Simulation summary

DFT (r2SCAN) gives Mg5RhAu2In2 (P4/mbm) a plasma frequency of 5.75 eV, a rms Fermi velocity of 8.68 ×10⁵ m/s, a resistivity times mean free path of 13.7 ×10⁻¹⁶ Ω m², a lowest plasma frequency of 5.73 eV, a highest plasma frequency of 5.76 eV and a resistivity times mean free path along best axis of 13.1 ×10⁻¹⁶ Ω m². DFT (r2SCAN) predicts that YSr (P4/nmm) has a nearest neighbours (Y–Y) of 3.46 Å and a nearest neighbours (Sr–Y) of 3.88 Å. r2SCAN+rVV10 shifted to the HSE06 gap predicts that PuKSe2 (R-3m) has a computed onset above band gap of 0.77 eV, an onset of direct absorption at 10 per μm of 2.61 eV, a direct absorption at 589 nm of 0.00 per μm and an efficiency of an ideal solar cell 0.5 μm thick by direct absorption of 9.0 %. r2SCAN+U shifted to the HSE06 gap gives WO(AsO4) (C2/c) a computed onset above band gap of 0.34 eV, an onset of direct absorption at 10 per μm of 3.83 eV, a direct absorption at 589 nm of 1.5 per μm and an efficiency of an ideal solar cell 0.5 μm thick by direct absorption of 19.0 %. DFT (r2SCAN) gives Ba3CoN2F (P4/mmm) a states at the Fermi level per eV per atom of its element (Ba 5d) of 0.24, a states at the Fermi level per eV per atom of its element (Co 3d) of 1.33, a states at the Fermi level per eV per atom of its element (N 2p) of 0.044 and a states at the Fermi level per eV per atom of its element (F 2p) of 0.005. DFT (r2SCAN) predicts that Zn4Ag2Mg3 (C2/m) has a states at the Fermi level of 0.22 per eV per atom. r2SCAN+rVV10 predicts that Sn3AsSe2 (I4/mmm) has a plasma frequency of 4.14 eV, a rms Fermi velocity of 7.67 ×10⁵ m/s, a resistivity times mean free path of 23.3 ×10⁻¹⁶ Ω m², a lowest plasma frequency of 2.29 eV, a highest plasma frequency of 4.80 eV and a resistivity times mean free path along best axis of 17.8 ×10⁻¹⁶ Ω m². hybrid DFT (HSE06) predicts that potassium astatide (Fm-3m) has a computed least direct gap of 3.94 eV, a computed band gap with spin-orbit coupling of 3.00 eV and a computed least direct gap with spin-orbit coupling of 3.00 eV.